First-principles data

We ran r²SCAN+rVV10 on Cl6 Ga1 Rb2 Y1 in R-3 and found that its electron density of states mass is 1.8 m_e, its effective density of conduction states at 300 K is 6e+19 per cm³, its distance to the next conduction band is 0.39 eV, its hole mass is 1.2 m_e, its hole density of states mass is 2.7 m_e and its effective density of valence states at 300 K is 1.1e+20 per cm³.
We ran r2SCAN on ε-Ag2V4O11 in C2/m and found that its electron density of states mass is 3.6 m_e, its effective density of conduction states at 300 K is 1.7e+20 per cm³, its distance to the next conduction band is 1.07 eV, its hole mass is 2.6 m_e, its hole density of states mass is 6.2 m_e and its effective density of valence states at 300 K is 3.9e+20 per cm³.
When C<sub>11</sub>H<sub>11</sub>CuN<sub>3</sub>O<sub>8</sub> in P-1 is calculated with r²SCAN+rVV10, the electron density of states mass is 20 m_e, the effective density of conduction states at 300 K is 2.2e+21 per cm³, the distance to the next conduction band of its spin is 0.18 eV, the hole density of states mass is 18 m_e, the effective density of valence states at 300 K is 2e+21 per cm³ and the distance to the next valence band of its spin is 0.11 eV.
We ran r²SCAN+rVV10 on Na2CaCeTe4 in P2/m and found that its electron density of states mass is 39 m_e, its effective density of conduction states at 300 K is 6e+21 per cm³, its distance to the next conduction band is 0.00 eV, its hole mass is 1.6 m_e, its hole density of states mass is 3.7 m_e and its effective density of valence states at 300 K is 1.8e+20 per cm³.